Computed values

When In6N2PAs3 [P3m1, #156] is calculated with GGA-PBEsol, the θ_D^el is 249.1 K.

When TiSi3O8 [Pmmm] is calculated with GGA-PBEsol, the θ_D^el is 1024 K.

When CaZnGa2 [Cmcm] is calculated with GGA-PBEsol, the θ_D^el is 293.1 K.

When AlTa3Zr2 [Cmmm, #65] is calculated with PET-MAD-S 1.6 (machine-learned potential), the θ_D^el is 265.9 K.

When NbW3 [P4/mmm] is calculated with GGA-PBEsol, the θ_D^el is 368.3 K.

We ran HISS on NiRuV [P-6m2, #187] and found that its θ_D^el is 458.4 K.

We ran GGA-PBEsol on CuNiTi [Cmcm, #63] and found that its θ_D^el is 375.5 K.

We ran GGA-PBEsol on TiCd2O4 [C2/m, #12] and found that its θ_D^el is 350.5 K.

We ran GGA-PBEsol on PtV5 [Cmmm, #65] and found that its θ_D^el is 411.6 K.

We ran GGA-PBEsol on wolframite-type ScNbO4 [P2/c] and found that its θ_D^el is 543.0 K.

When ordered In0.25Ga0.5Al0.25P [I-4, #82] is calculated with r²SCAN, the θ_D^el is 423.7 K.

When CoW2B2 [Immm, #71] is calculated with GGA-PBEsol, the θ_D^el is 598.3 K.